Simulation summary

GGA-PBEsol run on perovskite-phase KNbO3, (110) film at -2% biaxial strain, space group Amm2, pseudocubic axes a ≤ b, single domain at 0 K and fixed strain (remark: the same calculation in r2SCAN+rVV10 missed its lab check; the cell is polar, so this may be a frozen ferroelectric's response) finished: mean static permittivity = 79.7, static permittivity normal to the film = 28.7, static permittivity along a = 32.2, static permittivity along b = 32.2, static permittivity along c = 175
GGA-PBEsol run on oxygen-deficient, lanthanum-doped HfO2 in the tetragonal P42/nmc structure (compensating vacancies on 1.56% of O sites, dopants on 6.25% of cation sites and filling one by one the adjacent cation layers stacked along b of the polar cell), stress-free, Hf30La2O63 cell (remark: the same calculation in r2SCAN+rVV10 missed its lab check; the tetragonal cell is distorted, and is tetragonal only on average) finished: mean static permittivity (at fixed strain) = 31.7, lowest principal static permittivity (at fixed strain) = 24.9, middle principal static permittivity (at fixed strain) = 28.7, highest principal static permittivity (at fixed strain) = 41.5
HSE06 run on t-phase HfO2 (P42/nmc) with 12.5% Ho (cation-site basis) and 3.12% compensating O vacancies (O-site basis), stress-free, one quasi-random Hf28Ho4O62 cell (remark: the same calculation in r2SCAN+rVV10 missed its lab check; the tetragonal cell is distorted, and is tetragonal only on average; the cell is held, and may deform if free) finished: mean static permittivity (at fixed strain) = 35.5, lowest principal static permittivity (at fixed strain) = 28.9, middle principal static permittivity (at fixed strain) = 30.3, highest principal static permittivity (at fixed strain) = 47.4
LDA run on perovskite (BaZrO3)_8 cell with Zn occupying 1 and Ta occupying 2 of the Zr positions, lowest arrangement found, stress-free, space group P4/m, pseudocubic axes a ≤ b ≤ c, single domain at 0 K and fixed strain (remark: the same calculation in r2SCAN+rVV10 missed its lab check) finished: mean static permittivity = 54.3, static permittivity along a = 47.5, static permittivity along b = 57.7, static permittivity along c = 57.7
LDA run on monoclinic HfO2, space group P21/c, doped with magnesium (6.25% of cation sites) and containing 3.12% compensating oxygen vacancies, clamped to the polar phase's (001) plane at -2% biaxial strain, in its own lowest orientation, one quasi-random Hf30Mg2O62 cell (remark: not checked against measurements) finished: mean static permittivity (at fixed strain) = 16.0, static permittivity normal to the film (at fixed strain, with its long axis along the film's normal and its twofold axis in the film's plane) = 14.3, mean optical permittivity = 4.87, lowest principal static permittivity (at fixed strain) = 14.1, middle principal static permittivity (at fixed strain) = 16.8, highest principal static permittivity (at fixed strain) = 17.1
r²SCAN+rVV10 run on tetragonal (P42/nmc) HfO2 with N on 3.12% of the anion sites and compensating vacancies on 1.56% of the O sites, clamped to the polar phase's (001) plane at -2% biaxial strain, in its own lowest orientation, Hf32O61N2 cell (remark: this method missed its lab check; the tetragonal cell is distorted, and is tetragonal only on average) finished: mean static permittivity (at fixed strain) = 33.9, static permittivity normal to the film (at fixed strain, with its fourfold axis along the film's normal) = 19.1, lowest principal static permittivity (at fixed strain) = 19.1, middle principal static permittivity (at fixed strain) = 35.9, highest principal static permittivity (at fixed strain) = 46.9
LDA run on Si,Ti-codoped polar orthorhombic ZrO2 (Pca2₁) with 3.12% Si and 3.12% Ti on the cation sites, stress-free, one quasi-random Zr30SiTiO64 cell (remark: the polar phase is strongly distorted; linear only in small fields) finished: mean static permittivity (at fixed strain) = 42.7, static permittivity along the long axis a (at fixed strain) = 20.9, static permittivity along b (at fixed strain) = 33.8, static permittivity along the polar axis c (at fixed strain) = 73.5
HSE06 run on HfO2, tetragonal, S.G. P42/nmc, cation sites 3.12% Mg and 6.25% Nb, stress-free, one quasi-random Hf29Nb2MgO64 cell (remark: the same calculation in r2SCAN+rVV10 missed its lab check; the tetragonal cell is distorted, and is tetragonal only on average; the cell is held, and may deform if free; functionals disagree widely) finished: mean static permittivity (at fixed strain) = 26.6, lowest principal static permittivity (at fixed strain) = 16.4, middle principal static permittivity (at fixed strain) = 29.3, highest principal static permittivity (at fixed strain) = 33.9
LDA run on (100) TiO2/HfO2 SL (anatase), 2 and 1 cation planes in turn, stress-free, space group C2/m, the ideal anatase cell's axes, single domain at 0 K and fixed strain (remark: the same calculation in r2SCAN+rVV10 missed its lab check; functionals give different space groups) finished: mean static permittivity = 42.9, static permittivity normal to the layers = 41.2, static permittivity along a = 41.2, static permittivity along b = 63.7, static permittivity along c = 23.7
HSE06 run on t-phase HfO2 (P42/nmc) with 18.8% Tb (cation-site basis) and 4.69% compensating O vacancies (O-site basis), stress-free, one quasi-random Hf26Tb6O61 cell (remark: the same calculation in r2SCAN+rVV10 missed its lab check; the tetragonal cell is distorted, and is tetragonal only on average; linear only in small fields; functionals disagree widely; nearer to cubic than to tetragonal) finished: mean static permittivity (at fixed strain) = 37.2, lowest principal static permittivity (at fixed strain) = 26.6, middle principal static permittivity (at fixed strain) = 33.0, highest principal static permittivity (at fixed strain) = 52.0
r²SCAN+rVV10 run on Al/Cl co-substituted tetragonal ZrO2 of space group P42/nmc, with Al on 6.25% of cation sites and Cl on 3.12% of anion sites, stress-free, one quasi-random Zr30Al2O62Cl2 cell (remark: this method missed its lab check) finished: mean static permittivity (at fixed strain) = 49.2, lowest principal static permittivity (at fixed strain) = 18.0, middle principal static permittivity (at fixed strain) = 62.5, highest principal static permittivity (at fixed strain) = 66.9
HSE06 run on P21/c Hf0.5Zr0.5O2 with 6.25% of the cations replaced by Al and 6.25% by P, stress-free, one quasi-random Hf14Zr14Al2P2O64 cell (remark: a more distorted form of the stress-free monoclinic phase is lower) finished: mean static permittivity (at fixed strain) = 17.4, lowest principal static permittivity (at fixed strain) = 15.1, middle principal static permittivity (at fixed strain) = 17.2, highest principal static permittivity (at fixed strain) = 20.0